Calculated properties

DFT (PBEsol) predicts that NbCu2Al intermetallic (space group P4/mmm) has an elastic constant C13 of 139.4 GPa, an elastic constant C33 of 198.9 GPa, an elastic constant C44 of 124.3 GPa and a Poisson's ratio (Hill average) of 0.328.
GLLB-SC gives BaPb2Te3 (space group P-3m1) a calculated band gap of 2.3 eV.